Simulation summary

Q: What does DFT (LDA) give for Sr2TiSnO6 in P4mm (biaxially strained by +0.75% in the (001) plane)?
A: The unit cell dimension a is 5.596 Å, the unit-cell parameter c is 3.949 Å, the D_calc is 5.878 g/cm³, the ⟨d_NN⟩ is 2.084 Å, the distance from tin to the closest atom in its first coordination shell is 1.969 Å and the largest Sn–ligand distance in the first coordination shell is 2.025 Å.

Q: What does PBE+D3(BJ) give for Mo4SSe3Te4 in P3m1 (biaxially strained by +1.6% in the (0001) plane)?
A: The unit cell dimension a is 3.416 Å, the unit-cell parameter c is 26.07 Å, the D_calc is 7.333 g/cm³, the ⟨d_NN⟩ is 2.598 Å, the distance from selenium to the closest atom in its first coordination shell is 2.547 Å and the largest Se–ligand distance in the first coordination shell is 2.557 Å.

Task: estimate the DFT-PBEsol result for W3Mo3B2P2 in Amm2 (biaxially strained by +2% in the (001) plane).
Answer: unit cell dimension a 3.133 Å, unit-cell parameter b 9.955 Å, unit-cell parameter c 8.316 Å, D_calc 11.82 g/cm³, ⟨d_NN⟩ 2.245 Å and distance from tungsten to the closest atom in its first coordination shell 2.316 Å

Q: What does DFT-PBEsol give for MoGeSi in I4mm (biaxially strained by -0.75% in the (001) plane)?
A: The unit cell dimension a is 3.221 Å, the unit-cell parameter c is 8.037 Å, the D_calc is 7.834 g/cm³, the ⟨d_NN⟩ is 2.613 Å, the distance from molybdenum to the closest atom in its first coordination shell is 2.607 Å and the largest Mo–ligand distance in the first coordination shell is 2.749 Å.

Q: What does DFT-PBE give for Co2SiGe in Pmc21 (+0.8% uniaxial strain along [100])?
A: The unit cell dimension a is 3.069 Å, the unit-cell parameter b is 6.068 Å, the unit-cell parameter c is 5.358 Å, the D_calc is 7.274 g/cm³, the ⟨d_NN⟩ is 2.311 Å and the distance from germanium to the closest atom in its first coordination shell is 2.334 Å.

Task: estimate the DFT-PBEsol result for Na2Ni2CS in P4mm (+1% biaxial strain in the (001) plane).
Answer: unit cell dimension a 3.589 Å, unit-cell parameter c 8.022 Å, D_calc 3.334 g/cm³, ⟨d_NN⟩ 2.293 Å, distance from sulfur to the closest atom in its first coordination shell 2.327 Å and largest S–ligand distance in the first coordination shell 2.327 Å

Task: estimate the DFT-PBEsol result for Sc3BiO6 in R3 (R3 order with 50% unlike pairs).
Answer: unit cell dimension a 5.499 Å, unit-cell parameter c 14.35 Å, D_calc 5.830 g/cm³ and ⟨d_NN⟩ 2.092 Å

Q: What does DFT-PBEsol give for ordered Si0.5Sn0.5 in Pmma?
A: The unit cell dimension a is 5.308 Å, the unit-cell parameter b is 5.321 Å, the unit-cell parameter c is 3.025 Å, the D_calc is 5.707 g/cm³, the ⟨d_NN⟩ is 2.719 Å and the minimum Sn–neighbor distance d_min is 2.761 Å.

Q: What does DFT-PBEsol give for MoCSi in I4mm (biaxially strained by +0.8% in the (001) plane)?
A: The unit cell dimension a is 2.899 Å, the unit-cell parameter c is 8.240 Å, the D_calc is 6.523 g/cm³, the ⟨d_NN⟩ is 2.257 Å, the distance from carbon to the closest atom in its first coordination shell is 2.182 Å and the largest C–ligand distance in the first coordination shell is 2.182 Å.

Q: What does DFT-PBE give for CrFeCoSi in F-43m (at 20 GPa)?
A: The unit cell dimension a is 5.505 Å, the D_calc is 7.757 g/cm³, the ⟨d_NN⟩ is 2.384 Å, the distance from silicon to the closest atom in its first coordination shell is 2.384 Å, the largest Si–ligand distance in the first coordination shell is 2.384 Å and the volumetric strain is -7.820 %.

Task: estimate the rev-vdW-DF2 result for alpha-PbO.
Answer: unit cell dimension a 4.033 Å, unit-cell parameter c 5.040 Å, D_calc 9.045 g/cm³ and ⟨d_NN⟩ 2.341 Å
When it is measured, a = 3.97, c = 5 Å (PbO type) and the density is 9.3 g/cm³ (litharge (tetragonal)).

Task: estimate the DFT-PBEsol result for SnSi2Ge3 in Cm.
Answer: unit cell dimension a 21.13 Å, unit-cell parameter b 4.057 Å, unit-cell parameter c 7.022 Å, D_calc 4.594 g/cm³ and ⟨d_NN⟩ 2.437 Å